DFT results

RbLiCdS2 (C2/m), (010) surface, 4.2 Å film by hybrid DFT (HSE06) => IP 5.41 eV
ordered Mg<sub>0.4</sub>Cd<sub>0.6</sub>S<sub>0.6</sub>Se<sub>0.4</sub> (#160), (11-20) surface, 4.1 Å film by DFT (PBEsol) => IP 6.04 eV
CdSn3Se4 (P4/mmm), (110) surface, 8.8 Å film by DFT (r2SCAN) => IP 4.03 eV
ReSeTe, substitutional S impurity at the Se site (site 1 of 2) in a sheet, 1 in 12 by DFT (PBEsol) (remark: doubtful) => IP 4.85 eV
NbGaF<sub>6</sub>, film with its surfaces parallel to the (001) planes, about 13 Å thick (on the ordered crystal's own axes), with Br for the outermost F by DFT (r2SCAN) => IP 7.47 eV
Y<sub>2</sub>Ge<sub>3</sub>N<sub>4</sub>O<sub>3</sub>, film with its surfaces parallel to the (100) planes, about 8 Å thick (on the ordered crystal's own axes), with As for the outermost N by hybrid DFT (HSE06) => IP 5.88 eV
KBaHgSb (F-43m), (110) surface, 14.4 Å film by N12-SX => IP 3.08 eV
ordered Cd<sub>0.25</sub>Hg<sub>0.75</sub>S<sub>0.5</sub>Te<sub>0.5</sub> (#160), (11-20) surface, 8.7 Å film by hybrid DFT (HSE06) => IP 5.77 eV